Computed values

According to r2SCAN, K2Te2O7 in Imma, no. 74 has a mass density of 4.86 g/cm³, a decomposition energy ΔEd (compound minus competing phases) of -13 meV/atom and a cohesive energy per atom of 3.74 eV/atom.
According to PBE, Cs5Mn6Sb4As2 in I4/mmm, no. 139 has a mass density of 4.28 g/cm³, a decomposition energy ΔEd (compound minus competing phases) of 107 meV/atom, a cohesive energy per atom of 2.79 eV/atom and a DOS at the Fermi level of 0.46 per eV per atom.
At the r2SCAN level, Tl6Mo2O9 in Fm-3m, no. 225 (no spin) shows a mass density of 6.98 g/cm³ and a cohesive energy per atom of 4.31 eV/atom.
According to r2SCAN, LaEuScZrO6 in Pc, no. 7 has a mass density of 6.42 g/cm³, a decomposition energy ΔEd (compound minus competing phases) of 6 meV/atom and a cohesive energy per atom of 6.98 eV/atom.